First-principles data

[rev-vdW-DF2] amorphous SiO2 with a surface OH density of 4.1 nm⁻², band of the umbrella of CH3 bonded to O (one mode per cell) at the reacting site after the step O-H* + SiMe3(OMe) → O-SiMe2(OMe)* + CH4, 1.5 nm² per periodic cell (remark: not checked against measurements; one small patch, and a learned potential made the glass; the product may have lower forms): out-of-plane IR intensity per cell = 0.0 km/mol
[PBEsol] dimerized 2×1 (100) surface of Si0.5Ge0.5 with one hydrogen atom chemisorbed on each dimer atom, band of the rock of CH3 bonded to C (mixed with the rock of CH2 bonded to C and N; one mode per cell) at the reacting site after the step Si-H* + Hf(NEtMe)4 → Si-Hf(NEtMe)3* + HNEtMe, 1.2 nm² per periodic cell (remark: not checked against measurements; one random arrangement of the alloy; the product may have lower forms): out-of-plane IR intensity per cell = 0.7 km/mol
[PBEsol] amorphous InGaZnO4 with a surface OH density of 6.9 nm⁻², band of the Hf-Cl stretch of Cl bonded to Hf (the higher in wavenumber of 2 such; one mode per cell) at the reacting site before the step O-H* + O-HfCl3* → (O)2HfCl2* + HCl (earlier: HfCl4 binds at O-H and loses Cl as HCl), 1.2 nm² per periodic cell (remark: not checked against measurements; one small patch, and a learned potential made the glass; rough, from few k-points): absolute IR intensity A per cell (E ∥ surface, both directions summed) = 32 km/mol
[PBEsol] H-terminated Si(110) (apart from the reaction site), band of the Si-H stretch of SiH3 bonded to Si (the lower in wavenumber of 2 such; 2 modes per cell) at the reacting site after the step SiH3CH3(g) → SiH3* + CH3* (at two bonded surface atoms (bare Si and bare Si)), 1.3 nm² per periodic cell (remark: not checked against measurements; the product may have lower forms; rough, from few k-points): absolute IR intensity A per cell (E ∥ surface, both directions summed) = 140 km/mol
[PBEsol] pristine Ir(111) slab, band of the Mo-O stretch of O bonded to Ir and Mo (one mode per cell) at the reacting site after the step MoO2Cl* → MoO2* + Cl* (earlier: MoO2Cl2 dissociates at its bond to Cl), 1.0 nm² per periodic cell (remark: not checked against measurements; the product may have lower forms): out-of-plane IR intensity per cell = 0.2 km/mol
[rev-vdW-DF2] β-Si3N4(10-10) with 4.5 NH2 and 4.5 NH per nm², band of the antisymmetric N-H stretch of hydrogen-bonded NH2 bonded to Si (2 modes per cell) at the reacting site before the step N-H* + SiMe3(NMe2) → N-SiMe3* + HNMe2, 1.3 nm² cell (remark: not checked against measurements): out-of-plane IR intensity per cell = 0.1 km/mol
[PBEsol] hydroxylated monoclinic HfO2(-111) with terminal and bridging OH densities of 2.3 and 2.3 nm⁻² respectively, band of the O-H stretch of hydrogen-bonded OH bonded to two Hf (the higher in wavenumber of 2 such; one mode per cell) at the reacting site before the step O-H* + O-MoO2Cl* → (O)2MoO2* + HCl (earlier: MoO2Cl2 binds at O-H and loses Cl as HCl), 1.3 nm² per periodic cell (remark: not checked against measurements; other bonds also changed, which the equation doesn't show): out-of-plane IR intensity per cell = 26 km/mol
[r2SCAN+rVV10] Ru(0001) covered by a quarter monolayer of hcp-hollow O in a (2×2) structure, band of the rock of CH3 bonded to Pt (6 modes per cell) at the reacting site after the step Pt(MeCp)Me3 → C9H15Pt* + H* (Pt(MeCp)Me3 dissociates at a C-H bond of the ring's methyl), 1.0 nm² per periodic cell (remark: not checked against measurements; the product may have lower forms): out-of-plane IR intensity per cell = 10 km/mol
[r2SCAN+rVV10] bare Au(111), band of the antisymmetric C-H stretch of CH3 bonded to Si (6 modes per cell) at the reacting site after the step SiMe3(NMe2) → SiMe3* + NMe2*, 1.2 nm² cell (remark: not checked against measurements; the real surface's full reconstruction is left out; the product may have lower forms): out-of-plane IR intensity per cell = 16 km/mol
[PBEsol] pristine Ta(110) slab, band of the bend of CH bonded to two C and Ru (the 6th highest in wavenumber of 6 such; 3 modes per cell) at the reacting site after the step RuCp2 → Ru(C5H5)* + C5H5*, 1.2 nm² per periodic cell (remark: not checked against measurements; the product may have lower forms): out-of-plane IR intensity per cell = 55 km/mol